PBE gives calcium at the strontium position in SrGa2 (P6/mmm, no. 191) (1 out of 8) an energy of substitution of 0.13 eV. PBE+D3(BJ) predicts that arsenic at the sulfur position in Be5O4S (R3m, no. 160) (1 out of 4) (remark: doubtful: it includes the strain energy of another functional's geometry) has an energy of substitution of 2.86 eV. MACE-MPA-0 (machine-learned potential) predicts that Bi substituting for Se in zinc-blende HgSe (F-43m) (1 in 16) has an energy of substitution of 1.14 eV. PBEsol predicts that germanium at the antimony position in ordered AlP0.25As0.5Sb0.25 (R3m, no. 160) (1 out of 4) has an energy of substitution of 0.27 eV. r²SCAN predicts that nickel at the cobalt position in CoB (Pnma, no. 62) (1 out of 16) (remark: doubtful: it includes the strain energy of another functional's geometry) has an energy of substitution of 0.02 eV. r²SCAN predicts that antimony at the sulfur position (next to 4 Cd) in Cd5ZnS3Se3 (P3m1, no. 156) (1 out of 9) has an energy of substitution of 2.71 eV. SevenNet-l3i5 (machine-learned potential) gives lead at the indium position in ordered In0.25Ga0.75S (P3m1, no. 156) (1 out of 4) (remark: doubtful: it includes the strain energy of another functional's geometry) an energy of substitution of 0.88 eV. vdW-DF2 predicts that lead at the copper position in delafossite CuInO2 (R-3m, no. 166) (1 out of 7) (remark: doubtful: it includes the strain energy of another functional's geometry) has an energy of substitution of 0.52 eV. PET-OMAD-S (machine-learned potential) gives tellurium at the chlorine position (site 2 of 2) in K4Na4AsPCl2 (Pm, no. 6) (1 out of 4) an energy of substitution of 1.03 eV. LDA gives antimony at the tellurium position in ordered HgS0.5Te0.5 (R3m, no. 160) (1 out of 7) (remark: doubtful: it includes the strain energy of another functional's geometry) an energy of substitution of 0.73 eV. LDA predicts that Bi substituting for Ta in TiTaNb2N4 (P3m1) (1 in 4) (remark: doubtful: it includes the strain energy of another functional's geometry) has an energy of substitution of 7.35 eV. r²SCAN gives tellurium at the selenium position in ThOSe (P4/nmm, no. 129) (1 out of 8) an energy of substitution of 1.30 eV. SevenNet-l3i5 (machine-learned potential) gives nitrogen at the oxygen position in rutile-type ZrO2 (1 out of 16) an energy of substitution of 5.42 eV. WC gives zinc at the indium position in Ti2InN MAX phase (1 out of 8) (remark: doubtful: it includes the strain energy of another functional's geometry) an energy of substitution of 0.06 eV. PET-MAD-S 1.6 (machine-learned potential) gives germanium at the boron position in AlBN2 (P3m1, no. 156) (doped at 1 in 9, biaxially strained by -1% in the (0001) plane) an energy of substitution of 1.37 eV. PBEsol predicts that tin at the arsenic position in ordered AlAs0.5Sb0.5 (P-4m2, no. 115) (1 out of 8) (remark: doubtful) has an energy of substitution of 1.63 eV. PBEsol predicts that As substituting for S in Zr2N2S (P63/mmc) (1 in 6) has an energy of substitution of 2.80 eV. PBEsol predicts that Pb substituting for Ge (next to 4 Pd and 5 Pt) in PdPtGe (Cm) (1 in 9) has an energy of substitution of 2.05 eV. PET-OMAD-S (machine-learned potential) gives indium at the platinum position in C15 CaPt2 (Fd-3m, no. 227) (1 out of 16) an energy of substitution of 0.36 eV. r²SCAN+D3(BJ) predicts that P substituting for Te (site 1 of 4) in MoTe4Br (P-1) (1 in 16) has an energy of substitution of 1.01 eV. r²SCAN predicts that In substituting for Ga in Ti2Ga (P63/mmc) (1 in 12) has an energy of substitution of 1.00 eV. PBE+D3(BJ) gives P substituting for S (site 6 of 8) in NbWMo2S8 (P1) (1 in 16) an energy of substitution of 1.94 eV. r²SCAN+rVV10 gives titanium at the niobium position in ordered KTa0.5Nb0.5O3 (R3m, no. 160) (1 out of 4) (remark: doubtful: it includes the strain energy of another functional's geometry) an energy of substitution of 1.69 eV. LDA gives bismuth at the tungsten position in 2H-WSe2 (P6_3/mmc, no. 194) (1 out of 8) (remark: doubtful: it includes the strain energy of another functional's geometry) an energy of substitution of 5.20 eV. PBEsol gives yttrium at the lanthanum position in B1 LaTe (1 out of 16) (remark: doubtful: it includes the strain energy of another functional's geometry) an energy of substitution of 0.53 eV. PET-OMat-S (machine-learned potential) predicts that chlorine at the selenium position (site 4 of 5) in a sheet of Sn3SSe5 (1 out of 15) has an energy of substitution of -1.13 eV. PBE predicts that potassium at the barium position in BaAgBi (P6_3/mmc, no. 194) (1 out of 8) (remark: doubtful: it includes the strain energy of another functional's geometry) has an energy of substitution of 1.43 eV. r²SCAN+SOC predicts that lead at the sodium position in NaCu2 (Fd-3m, no. 227) (1 out of 8) (remark: doubtful: it includes the strain energy of another functional's geometry) has an energy of substitution of -0.17 eV. PET-MAD-S 1.6 (machine-learned potential) gives Sc substituting for Al in wurtzite AlN (P63mc) (1 in 18) an energy of substitution of 0.02 eV. r²SCAN gives vanadium at the molybdenum position in double perovskite Sr2ZnMoO6 (I4/m, no. 87) (1 out of 4) an energy of substitution of 0.99 eV. LDA gives lead at the indium position (next to 6 In and 6 Ti) in ZrTiInN (P-6m2, no. 187) (1 out of 8) (remark: doubtful: it includes the strain energy of another functional's geometry) an energy of substitution of 0.44 eV. PBEsol predicts that iron at the cobalt position in CoNi2S4 (Fddd, no. 70) (1 out of 4) (remark: doubtful) has an energy of substitution of -0.03 eV.